According to r²SCAN, Ca3AuSn3 in C2/m, No. 12 has a formation energy per atom of -0.77 eV per atom. According to r²SCAN, Ti3CrRh2 in Cmmm, No. 65 has a formation energy per atom of -0.59 eV per atom.